With HSE06+D3(BJ), we obtain for triclinic C<sub>22</sub>H<sub>19</sub>NOSe [P1] (under an applied pressure of 1 GPa) (remark: without LO-TO splitting) a highest zone-center phonon frequency of 3245 cm⁻¹.
Calculations on IrCo3Al4 [P4/mmm] with PET-OMat-S (machine-learned potential) (remark: without LO-TO splitting) yield a highest zone-center phonon frequency of 421 cm⁻¹.
Calculations on Sc4Sn3Ge [Pmm2] with MACE-MPA-0 (machine-learned potential) (remark: without LO-TO splitting) yield a highest zone-center phonon frequency of 228 cm⁻¹.
Calculations on tetragonal BaLaTi<sub>2</sub>O<sub>5</sub> [P4/mmm] with GGA-PBEsol (remark: without LO-TO splitting) yield a highest zone-center phonon frequency of 498 cm⁻¹.
Calculations on tetragonal AgNaIn<sub>2</sub>Te<sub>4</sub> [I-4] with PET-OMat-S+D3(BJ) (machine-learned potential) (remark: without LO-TO splitting) yield a highest zone-center phonon frequency of 190 cm⁻¹.
With PET-OMAD-S+D3(BJ) (machine-learned potential), we obtain for tetragonal BeO [P4<sub>2</sub>/mnm] ((001)-plane biaxial strain: +1%) (remark: without LO-TO splitting) a highest zone-center phonon frequency of 973 cm⁻¹. In the lab, unstrained BeO (bromellite, P63mc) shows a highest zone-centre phonon of 1097 cm⁻¹ (Raman).
Calculations on hexagonal NiWSb<sub>2</sub> [P6<sub>3</sub>/mmc] with GGA-PBEsol (remark: without LO-TO splitting) yield a highest zone-center phonon frequency of 228 cm⁻¹.
With MACE-MPA-0 (machine-learned potential), we obtain for rhombohedral ordered Na<sub>0.5</sub>Li<sub>0.5</sub>GeCl<sub>3</sub> [R3] (remark: without LO-TO splitting) a highest zone-center phonon frequency of 296 cm⁻¹.
With MACE-MPA-0 (machine-learned potential), we obtain for tetragonal Fe<sub>2</sub>Ni<sub>9</sub>Ge [P4/mmm] (remark: without LO-TO splitting) a highest zone-center phonon frequency of 266 cm⁻¹.
With GGA-PBEsol, we obtain for orthorhombic Au<sub>4</sub>Mg<sub>3</sub> [Immm] (remark: without LO-TO splitting) a highest zone-center phonon frequency of 288 cm⁻¹.
Calculations on tetragonal MnPd<sub>5</sub>P [P4/mmm] with MACE-MPA-0 (machine-learned potential) (remark: without LO-TO splitting) yield a highest zone-center phonon frequency of 296 cm⁻¹.
Calculations on monoclinic FeAlSi [C2/m] with MACE-MPA-0 (machine-learned potential) (remark: without LO-TO splitting) yield a highest zone-center phonon frequency of 351 cm⁻¹.